DFT results

| Formula | Space group | Functional | Theoretical minimum direct energy gap [eV] |
|---|---|---|---|
| Lu2OF4 | Pmc21 | HSE06 | 7.36 |